Simulation summary

## Na$_{2}$GeMoN$_{4}$ in I$\bar{4}$, uniaxially strained by +1.6% along [001], zero transverse strain
r²SCAN results
mean distance to the nearest neighbour: 2.007 Å
shortest distance from Ge to its first shell of neighbours: 1.847 Å
longest distance from Ge to its first shell of neighbours: 1.847 Å

## LaPdCuZn in R3m, -1.2% biaxial strain in the (11-20) plane
r²SCAN results
strain normal to the (11-20) plane: 1.135 %

## SrTa2Pt2 in I4/mmm
r²SCAN results
resistivity at 300 K: 16 μΩ cm

## InAlGaP$_{3}$ in Cc
optB88-vdW results
volume: 23 Å³/atom